| Compound | System | Functional | Remark | Q_Bader(Si), mean [e] | Q_Bader(Zr), mean [e] | Q_Bader(Sn), mean [e] | Q_Bader(O), mean [e] |
|---|---|---|---|---|---|---|---|
| (Si, Sn) co-doped monoclinic ZrO2 (P21/c) with 6.25% Si and 6.25% Sn on the cation sites | no applied stress, one SQS realization with cell contents Zr28Si2Sn2O64 | r²SCAN+rVV10 | the monoclinic phase is strongly distorted; a more distorted form of the stress-free monoclinic phase is lower | 3.29 | 2.68 | 2.61 | -1.36 |